Computed values

At the GFN1-xTB (tight binding) level, Ga4PAs2Sb [Pmm2, no. 25] shows a shear modulus (VRH average) of 29.73 GPa, an E_Hill of 76.46 GPa, a ν_H of 0.286, an estimated Vickers hardness (empirical correlation) of 4.490 GPa, a polycrystalline longitudinal sound velocity of 4.508 km/s and a S-wave velocity of the polycrystalline material of 2.469 km/s.
At the PBE0 level, scandium tantalate (ScTaO4) [Pc, no. 7] shows a calculated energy gap of 5.26 eV.